[PBEsol] NaLiO (sodium lithium oxide) (F-43m) (remark: doubtful: the cell and its end members may not have kept one structure): enthalpy of mixing ΔH_mix from the Fm-3m end members Li2O and Na2O = 139.4 meV per atom